Calculated properties

## Hf₄Sb₂AsP (112̄0) surface (No. 164), film thickness 5.7 Å
PBEsol results
work function: 4.1 eV

## HfTaS₃Se (No. 6), nanosheet, 3L
TM results
remark: doubtful
work function: 5.2 eV

## Hf₃SnSe₆Te₂, As replacing Te (As_Te) (next to 3 Hf) in a sheet, 1 of 6 replaced
GAM results
remark: doubtful
work function: 5.4 eV

## ordered LaAs₀.₅Sb₀.₅, slab cut parallel to the (110) plane, ≈9-Å-thick layer, film plane {100} in the underlying cubic frame
r2SCAN results
work function: 3.8 eV

## LaCoAl (001) surface (No. 14), film thickness 10.1 Å
HSE12 results
work function: 3.0 eV

## Pd₅Zn₂Si (100) surface (No. 55), film thickness 10.7 Å
HSE12s results
work function: 4.4 eV

## Co₂AgCu (100) surface (No. 139), film thickness 3.6 Å
optB86b-vdW+SOC results
work function: 4.7 eV

## MnAu₂Ag (100) surface (No. 119), film thickness 8.0 Å
HSEsol results
work function: 4.5 eV

## Ag₂Al (010) surface (No. 11), film thickness 7.5 Å
r2SCAN results
work function: 4.2 eV

## Ti₃Pd₄ (001) surface (No. 139), film thickness 10.2 Å
HSE06 results
work function: 3.5 eV

## Ag, (311) film, about 10 Å thick, with Al for the outermost Ag
PBEsol results
work function: 4.4 eV

## In₃AsSb₂ (100) surface (No. 12), film thickness 9.1 Å
r2SCAN results
work function: 4.4 eV